| compound | system | theory | remark | supercell dipole moment change due to adsorption, positive when the positive end points to the vacuum [e Å] | ΔZPE for adsorption [eV] | ΔS_ads^harm at 250 °C, 1 bar [J/(mol K)] |
|---|---|---|---|---|---|---|
| amorphous SiO2 film surface with an areal OH density of 4.1/nm² | HCOOH adsorbed, 1.45 nm² cell | r²SCAN+rVV10 | one patch of a glass that a learned potential made; the slab has a lower form | -0.17 | 0.09 | -172 |